DFT results

PET-MAD-S 1.6 (machine-learned potential) run on Y2TeSeF2 in C2/m finished: modulus of rigidity (Hill average) = 30.11 GPa, polycrystalline Young's modulus (Hill) = 78.51 GPa, highest Γ-point phonon frequency of the simulation cell = 430.0 cm⁻¹, alloy formation enthalpy from the R-3m parent compounds YSeF and YTeF = 3.627 meV per atom, Poisson's ratio from the Hill-averaged bulk and shear moduli = 0.304, isotropic aggregate VP = 4.559 km s⁻¹
GGA-PBEsol run on Ga3AlBP5 in R3m finished: electron effective mass m* = 0.23 m_0